- X2-Y2SiO5 (C2/c): derived from HSE06, and from the study of self-trapping (r²SCAN, with the carrier's self-interaction removed), with any spin-orbit correction calculated band gap, with any spin-orbit shift, less the depth of the self-trapped hole's level 3.96 eV